First-principles data

TiPd₇ (space group I4/mmm, No. 139); EAM (force field); mean atomic volume 15.2 Å^3/atom
TaW (space group Cmme); HSE; average DOS within approximately ±0.2 eV of the Fermi level 0.586 states/eV per atom; average Fermi velocity 6.479 10⁵ m/s
Li₃Tl₂Br₅ (space group C2/m, No. 12); GGA-PBEsol; mean atomic volume 26.6 Å^3/atom
Ba₄SeS₂Te (space group Pmmm, No. 47); HSE; mean atomic volume 36.7 Å^3/atom
Ga₂AlNAs₂ (space group Cm, No. 8); r²SCAN; ρ_calc 5.018 g/cm³; ⟨d_NN⟩ 2.111 Å; lattice parameter a 12.36 Å; b-axis lattice constant 3.741 Å; lattice parameter c 5.197 Å; angle between the a and c axes of the conventional cell 114.6 deg
CsPbBr₂Cl (space group Cmc2₁, No. 36); HSE; average distance between Cl and its 2 nearest neighbours 2.945 Å
WMo₂Cr (space group F4̄3m, No. 216), -2.25% equibiaxial strain in (001); LAK; mean atomic volume 14.7 Å^3/atom
La₂Pt₄ZnAg₃ (space group C222, No. 21); r²SCAN; lowest ω_opt(Γ) (< 0 if imaginary) 41.03 1/cm